First-principles data

delafossite CuAlO2 in R-3m, #166, substitutional Ta impurity at the Cu site (Ta_Cu), 6.25% Ta by DD-r2SCANH => net spin moment of the cell 2 μB, largest spin moment on one atom 1.115 μB
francium potassium chloride FrKCl2 in R-3m, #166, neutral Cl-site vacancy (V_Cl), 28-atom cell by PBEsol (remark: doubtful: the moment doesn't fit the electron count, so bands are partly filled on this k-mesh) => net spin moment of the cell 0.750 μB, largest spin moment on one atom 0.022 μB
scandium gallium aluminum nitride ScGa3Al3N7 in Cm, #8, neutral Al-site vacancy (V_Al) (site 3 of 3), 42-atom cell by r2SCAN+rVV10 => net spin moment of the cell 3 μB, largest spin moment on one atom 0.635 μB
Mg3Pb3P2TeO14 in P321, #150, substitutional F impurity at the O site (F_O) (site 3 of 3), 1 in 28 by TASK => net spin moment of the cell 0.998 μB, largest spin moment on one atom 0.241 μB
magnesium cadmium zinc sulfide Mg3CdZn4S8 in Cm, #8, substitutional Cu impurity at the Mg site (Cu_Mg) (site 2 of 3), 1 in 6 by LDA (remark: doubtful: the moment doesn't fit the electron count, so bands are partly filled on this k-mesh) => net spin moment of the cell 0.823 μB, largest spin moment on one atom 0.283 μB
potassium chromium oxide KCr3O8 in P-1, #2, neutral Cr-site vacancy (V_Cr) (4-fold site), 36-atom cell by PBEsol+U (remark: doubtful) => net spin moment of the cell 5 μB, largest spin moment on one atom 2.868 μB
Cs2CoS2F in P-3m1, #164, neutral F interstitial (F_i), 24-atom cell by BEEF-vdW => net spin moment of the cell 1.001 μB, largest spin moment on one atom 0.119 μB
Li-Sr-Bi compound Li4SrBi2 in R-3m, #166, neutral Bi-site vacancy (V_Bi), 49-atom cell by PBEsol (remark: doubtful) => net spin moment of the cell 0.247 μB, largest spin moment on one atom 0.007 μB
indium gallium aluminum nitride InGa3Al2N6 in P2, #3, neutral N-site vacancy (V_N) (next to 1 Al, 2 Ga and 1 In), 24-atom cell by PBEsol (remark: doubtful: it relaxed to a cell whose proportions differ from the given one's by over 8%) => net spin moment of the cell 0.777 μB, largest spin moment on one atom 0.108 μB
barium magnesium bismuth hydride BaMgBiH in P3m1, #156, neutral H-site vacancy (V_H), 32-atom cell by r2SCAN => net spin moment of the cell 1 μB, largest spin moment on one atom 0.118 μB
LaHCl2 in R3m, #160, neutral La interstitial (La_i), 28-atom cell by r2SCAN+D3(BJ)-ATM => net spin moment of the cell 3 μB, largest spin moment on one atom 0.466 μB
In2AlP2Sb in Cm, #8, substitutional Sn impurity at the Sb site (Sn_Sb), 1 in 5 by r2SCAN (remark: doubtful) => net spin moment of the cell 0.000 μB, largest spin moment on one atom 0.000 μB
Mn-Fe-Ni compound MnFe2Ni2 in R-3m, #166, substitutional Ru impurity at the Fe site (Ru_Fe), 1 in 14 by HSE06 (remark: doubtful) => net spin moment of the cell 79.94 μB
sodium thallium iron oxide Na2TlFeO4 in P2/m, #10, neutral O-site vacancy (V_O) (6-fold site), 32-atom cell by PBEsol => net spin moment of the cell 0.000 μB, largest spin moment on one atom 3.663 μB
Ca6Sn2NF in I4/mmm, #139, substitutional As impurity at the Sn site (As_Sn), 1 in 6 by PBEsol (remark: doubtful) => net spin moment of the cell 0.097 μB, largest spin moment on one atom 0.002 μB
hexagonal YInO3 in P63cm, #185, substitutional Ru impurity at the In site (Ru_In), 1 in 6 by TASK => net spin moment of the cell 3 μB, largest spin moment on one atom 2.410 μB
Ga7CoN8 in P4/mmm, far pair by PBEsol (remark: doubtful) => net spin moment of the cell 0.469 μB, largest spin moment on one atom 0.219 μB, interaction energy of the pair (negative for attraction) 0.463 eV
rutile-like CoC4N6, substitutional Fe impurity at the Co site (Fe_Co), 1 in 4 by r2SCAN (remark: doubtful: the cells may be in different spin or electronic states, so their differences needn't come from the stated change) => net spin moment of the cell 5.002 μB, largest spin moment on one atom 1.749 μB
scandium gallium aluminum nitride ScGaAl6N8 in Pm, #6, neutral N-site vacancy (V_N) (site 2 of 8), 32-atom cell by PBEsol (remark: doubtful) => net spin moment of the cell 0.125 μB, largest spin moment on one atom 0.015 μB
NiVO4 in Imma, Ta substituting for V, 1 in 6 by r2SCAN+rVV10 => net spin moment of the cell 6 μB, largest spin moment on one atom 0.882 μB
Cr-Al compound CrAl in Pnma, #62, substitutional Mo impurity at the Cr site (Mo_Cr) (next to 8 Al and 6 Cr), 1 in 16 by PBEsol => net spin moment of the cell 0.024 μB
Cd5Hg2S6Se in Imm2, #44, substitutional Mn impurity at the Cd site (Mn_Cd) (site 3 of 5), 1 in 10 by r2SCAN+rVV10 => net spin moment of the cell 5 μB, largest spin moment on one atom 4.354 μB
scandium sulfide Sc2S3 in C2/c, #15, neutral Sc-site vacancy (V_Sc) (site 2 of 2), 30-atom cell by r2SCAN+SOC (remark: doubtful: the moment doesn't fit the electron count, so bands are partly filled on this k-mesh) => net spin moment of the cell 2.704 μB, largest spin moment on one atom 0.350 μB, largest orbital moment on one atom, in size 0.005 μB
M'-type GdTaO4, substitutional Ge impurity at the Ta site (Ge_Ta), 1 in 4 by vdW-DF2 => net spin moment of the cell 27 μB, largest spin moment on one atom 6.752 μB